DFT results

r2SCAN+rVV10 run on VCr2Mn(110) surface in No. 216, film 10.0 angstroms in thickness (remark: doubtful: the run may have ended in a false, metastable or unconverged electronic or spin state) finished: electronic density of states near the Fermi level (within about 0.2 eV) = 0.654 states/eV per atom, electron spin polarization in an energy window around E_F = 28.73 %, largest atomic spin magnetic moment = 3.652 μB
PBEsol run on Zr4GeC2As(11-20) surface in No. 187, film 8.4 angstroms in thickness finished: electronic density of states near the Fermi level (within about 0.2 eV) = 0.417 states/eV per atom
OFR2 run on Sc2Hf2Co3(10-11) surface in No. 166, film 11.2 angstroms in thickness finished: electronic density of states near the Fermi level (within about 0.2 eV) = 0.667 states/eV per atom
GAM run on MoAs2(010) surface in No. 12, film 9.8 angstroms in thickness finished: electronic density of states near the Fermi level (within about 0.2 eV) = 0.559 states/eV per atom